| formula | symmetry | functional | result |
|---|---|---|---|
| Fe2MnNSn | P4/mmm | r2SCAN | first-neighbor distance r(Fe–N) 1.96 Å; first-neighbor distance r(Mn–N) 2.06 Å; first-neighbor distance r(Mn–Sn) 2.77 Å |
| YbSeO4 | Cmcm | r2SCAN | N(EF) 0.50 per eV per atom |
| Ga4Rh2Y3 | C2/m | r2SCAN | N(EF) 0.58 per eV per atom |
| LiZrP | I4/mmm | r2SCAN | average atomic basin volume of lithium from Bader analysis 3.4 Å^3; average atomic basin volume of zirconium from Bader analysis 17.7 Å^3; average atomic basin volume of phosphorus from Bader analysis 26.9 Å^3 |
| CaF6SrZn | P-31c | r2SCAN shifted to the HSE06 gap | long-wavelength limit of the optical refractive index n∞ 1.43; clamped-ion dielectric permittivity ε(∞) 2.03; refractive index at 589 nm 1.43; double refraction at long wavelengths 0.014; Δn(589 nm) 0.015; Abbe number (νd) 100 |
| Eu2O2Se2VZn | P3m1 | r2SCAN | formation energy per atom -2.00 eV per atom |
| Tl3Ce2YSe6 | C2/m | HSE06 | theoretical E_gap 1.93 eV |
| Ge2MgSc | P4/mmm | r2SCAN | product of resistivity and electron mean free path along the least favourable axis 12.8 ×10⁻¹⁶ Ω m² |
| Ca7Ni4Si13 | P4/m | r2SCAN | average atomic basin volume of calcium from Bader analysis 12.6 Å^3; average atomic basin volume of nickel from Bader analysis 15.4 Å^3; average atomic basin volume of silicon from Bader analysis 20.8 Å^3 |
| As3Sc10Sn3 | P-62m | r2SCAN | N(EF) 0.63 per eV per atom |
| La5In4Ga | P4/mmm | r2SCAN | average atomic basin volume of lanthanum from Bader analysis 26.1 Å^3; average atomic basin volume of indium from Bader analysis 35.2 Å^3; average atomic basin volume of gallium from Bader analysis 30.2 Å^3 |
| Ag4In3Sr2Zn | P-4m2 | r2SCAN | average atomic basin volume of strontium from Bader analysis 21.0 Å^3; average atomic basin volume of silver from Bader analysis 26.2 Å^3; average atomic basin volume of zinc from Bader analysis 20.4 Å^3; average atomic basin volume of indium from Bader analysis 26.3 Å^3 |
| F6KScZn | Imma | r2SCAN | a-axis hole effective mass 1.3 m_e |
| I4NaV | P-1 | r2SCAN+U+rVV10 | mean Bader charge on sodium atoms 0.85 e; mean Bader charge on vanadium atoms 1.43 e; mean Bader charge on iodine atoms -0.57 e |
| ordered Sr0.5Ca0.5PdSn2 | Amm2 | r2SCAN | unscreened Drude plasma frequency ħω_p 4.58 eV; minimum principal-axis bare plasma energy ħω_p,min 4.52 eV; lowest plasmon energy 12.60 eV; percentage of solar radiation absorbed by an opaque slab 45 %; T_vis of a 10 nm film 28 %; hyperbolic bandwidth 0.00 eV |
| Ag3Mg2Y3 | Immm | r2SCAN | Y 4d orbital occupancy per atom 2.2; normalized first moment of the occupied Y 4d projected density of states about EF -1.81 eV; Ag 4d orbital occupancy per atom 9.8; normalized first moment of the occupied Ag 4d projected density of states about EF -5.27 eV |